B5P2AsSb2 [Imm2] was studied in OFR2 (remark: doubtful: it includes the strain energy of another functional's geometry), where its formation energy equals 0.03 eV/atom. The (1 0 0) face of silver antimony sulfide (AgSbS2) [P4mm] (film 5.5 angstroms in thickness) was studied in HSE, where its electron affinity equals 3.94 eV. Within MS1, Ge substituting for Al (4-fold site) in theta-Al2O3 [C2/m] (1 in 24) (remark: doubtful: it includes the strain energy of another functional's geometry) is found to have a substitution energy of 6.02 eV. Zr3NO [R-3] was studied in GGA-PBEsol, where its elastic constant C33 equals 336.0 GPa, its elastic constant C44 equals 111.6 GPa, its Poisson's ratio (Hill average) equals 0.260, its longitudinal speed of sound in a polycrystal equals 7.011 km/s, its transverse speed of sound in a polycrystal equals 3.991 km/s and its elastic Debye temperature equals 547.4 K. HfTaV2S8 (hafnium tantalum vanadium sulfide) [P2/m] was studied in r²SCAN+D3(BJ), where its formation energy equals -1.32 eV/atom. Within v2-sregTM, a substitutional Sb impurity at the Mo site (Sb_Mo) (site 1 of 2) in Mo2V2S3Te5 [P3m1] (1 of 6 replaced) is found to have a density of states within about 0.4 eV of the Fermi level of 0.442 states/eV per atom, a spin polarisation near the Fermi level of 6.47 %, a net spin moment of the cell of 6.14 μB and a largest spin moment on one atom of 1.100 μB. Ti12Al6C5N [P-31m] was studied in GGA-PBEsol, where its density of states within about 0.4 eV of the Fermi level equals 0.393 states/eV per atom and its energy of mixing from Ti2AlN and Ti2AlC in the P63/mmc structure equals -5.784 meV/atom. Within HSE, SrPdPb3 [Fmm2] is found to have a calculated band gap of 0.00 eV.